DFT results

ordered Si$_{0.5}$Ge$_{0.5}$ in #51, -1% equibiaxial strain in (100) / HSEsol / theoretical lowest direct bandgap 0.962 eV
ordered W$_{0.25}$Mo$_{0.75}$S$_2$ in #8, +2% axial strain in the [010] direction / GW (G₀W₀@PBE) / theoretical band gap 1.3 eV
CoNiB2 in Pmn21 / PBEsol / theoretical band gap 0.0 eV
InBAs$_2$ in #115 / PBE+D3(BJ) / stiffness matrix element C44 51.69 GPa / polycrystalline Poisson's ratio ν (Hill average) 0.269 / calculated Vickers hardness (empirical relation) 6.292 GPa / polycrystalline longitudinal sound velocity 4.847 km/s / S-wave velocity of the polycrystalline material 2.726 km/s / elastic-constant Debye temperature T$_D$ 330.5 K